Simulation summary

InGaZnO₄ with an amorphous structure, O atom (neighbours Ga at 1.84 Å (which has 3 O), Ga at 1.84 Å (4 O), In at 2.27 Å (5 O); 2.92 Å from the defect) at an O vacancy (charge +1; the missing O was bonded to 1 In, 2 Ga and 1 Zn; nearest metals Ga at 2.0 Å, In at 2.4 Å, Ga at 2.5 Å, Ga at 2.8 Å and Zn at 2.9 Å) | DFT-r2SCAN (remark: not checked against measurements; a learned potential made the glass; it may ionize in a larger cell; this form is never the stable one in HSE06) | isotropic ¹⁷O hyperfine constant a_iso: -60.6 MHz | smallest-magnitude principal value of the ¹⁷O hyperfine tensor: -50.3 MHz | ¹⁷O hyperfine principal value (intermediate in magnitude): -51.0 MHz | largest-magnitude principal value of the ¹⁷O hyperfine tensor: -80.4 MHz